{"compound": "Ge3Si", "space_group": "R3m", "system": "(11-20) surface, 7.9 Å film, hydrogen-capped", "method": "r2SCAN", "E_vac − E_VBM [eV]": 4.62}
{"compound": "Al2PAs", "space_group": "P3m1", "system": "(11-20) surface, 7.9 Å film", "method": "PBEsol", "E_vac − E_VBM [eV]": 5.69}
{"compound": "Ta2O5", "space_group": "Cmmm, orthorhombic", "system": "(010)-oriented surface, d_slab = 13.1 Å", "method": "LAK", "E_vac − E_VBM [eV]": 5.93}
{"compound": "t-HfO2", "system": "(100)-oriented surface, d_slab = 5.4 Å", "method": "PBE", "E_vac − E_VBM [eV]": 4.76}
{"compound": "ZnSnO3", "space_group": "C2/m, monoclinic", "system": "(001)-oriented surface, d_slab = 7.7 Å", "method": "PBE", "E_vac − E_VBM [eV]": 7.68}
{"compound": "rutile ZnF2", "space_group": "P42/mnm, tetragonal", "system": "(001)-oriented surface, d_slab = 4.8 Å", "method": "HSE06@PBE", "E_vac − E_VBM [eV]": 9.88}
{"compound": "LaYO3", "space_group": "P3m1, trigonal", "system": "(11-20)-oriented surface, d_slab = 5.7 Å", "method": "PBE0@PBE", "E_vac − E_VBM [eV]": 5.41}
{"compound": "InGa2As3", "space_group": "Imm2, orthorhombic", "system": "(010)-oriented surface, d_slab = 12.5 Å", "method": "PBE+D3", "E_vac − E_VBM [eV]": 4.78}